crystal, space group, case, theory, result
Zn3Si, Pmm2, using the Cu3Si cell parameters, DFT-PBEsol, DOS within ~0.2 eV of EF 0.311 states/eV per atom; ⟨vF⟩ 10.90 10⁵ m/s
BaAg2Pb2, I4/mmm, -, HSE12s+SOC, DOS within ~0.2 eV of EF 0.373 states/eV per atom
HfIrCuIn, F-43m, -, DFT-PBEsol, DOS within ~0.2 eV of EF 0.590 states/eV per atom; ⟨vF⟩ 4.450 10⁵ m/s; Voigt–Reuss–Hill shear modulus 42.58 GPa; modulus of elasticity (Hill average) 118.2 GPa; second-order elastic constant C11 197.5 GPa; second-order elastic constant C12 165.4 GPa
YWB4, P6/mmm, -, DFT (LDA), DOS within ~0.2 eV of EF 0.264 states/eV per atom
Rb2WOCl5, I4mm, under uniaxial strain of -0.75% in the [001] direction, r2SCAN+D3(BJ), DOS within ~0.2 eV of EF 0.429 states/eV per atom; ΔE vs. the undeformed cell 0.105 meV atom⁻¹; axial stress under uniaxial loading (tensile positive) -0.144 GPa
W4TiC5, P-6m2, -, r2SCAN+SOC, DOS within ~0.2 eV of EF 0.275 states/eV per atom; largest atomic spin magnetic moment 0.426 μ_B; magnitude of the largest atomic orbital magnetic moment 0.014 μ_B
LaZrAu2Ge2, P-3m1, -, DFT-PBEsol, DOS within ~0.2 eV of EF 0.628 states/eV per atom
ZrAgGa2, P4/mmm, at 3 GPa, hybrid DFT (HSE06), DOS within ~0.2 eV of EF 0.270 states/eV per atom; ⟨vF⟩ 7.984 10⁵ m/s
Ba2Au2Sn, Immm, "(100) biaxial strain, ε = +3%", AM05, DOS within ~0.2 eV of EF 0.392 states/eV per atom
Zn2CuAl, Cmmm, -, hybrid DFT (HSE06), DOS within ~0.2 eV of EF 0.209 states/eV per atom; ⟨vF⟩ 11.84 10⁵ m/s
MnCo2Pd, P4mm, -, r2SCAN+rVV10, DOS within ~0.2 eV of EF 0.661 states/eV per atom; ⟨vF⟩ 3.233 10⁵ m/s; spin polarisation near the Fermi level -59.57 %; largest atomic spin magnetic moment 3.820 μ_B
BaZnGa2Al, I-4m2, under uniaxial strain of -1% in the [001] direction, DFT (r2SCAN), DOS within ~0.2 eV of EF 0.332 states/eV per atom; ΔE vs. the undeformed cell 0.490 meV atom⁻¹; axial stress under uniaxial loading (tensile positive) -0.723 GPa
ordered ZnGa0.5Al0.5, C2/m, -, HSE03, DOS within ~0.2 eV of EF 0.294 states/eV per atom; ⟨vF⟩ 14.04 10⁵ m/s
YAgZnAl2, I4mm, -, M11-L, DOS within ~0.2 eV of EF 0.380 states/eV per atom
Zr3S5Te, P3m1, -, r2SCAN+D3(BJ)-ATM, DOS within ~0.2 eV of EF 0.199 states/eV per atom
B19 MoIr, Pmma, -2% uniaxial strain along [001], DFT (r2SCAN), DOS within ~0.2 eV of EF 0.633 states/eV per atom; ⟨vF⟩ 6.103 10⁵ m/s; axial stress under uniaxial loading (tensile positive) -10.57 GPa